Simulation summary

| Formula | Case | Functional | Remark | Thermodynamically stable charge state with E_F at the 4H-SiC valence band maximum [e] | Stable charge state at the CBM of 4H-SiC [e] |
|---|---|---|---|---|---|
| interstitial H near the interface of SiO2 with the ±c faces of 4H-SiC | 4.7 Å into the 4H-SiC from interface 2, the C face, (000-1), of 4H-SiC against SiO2, bonded to 1 C + 1 Si at charge +1, bonded to 3 Si at charge -1 | TASK | one site in one model; shallow levels aren't counted | 1 | -1 |